Simulation summary

Within LDA, ordered Sc0.75Al0.25N [C2/m] (-2.4% (001) biaxial strain, out-of-plane dimension fixed) is found to have an E_strained − E_unstrained of 22.65 meV per atom and an average in-plane stress (σxx + σyy)/2 (tensile > 0) of -15.70 GPa.